CsMn4NCl6 (space group F-43m, No. 216) | r2SCAN+U+rVV10 | V/N 24 A^3/atom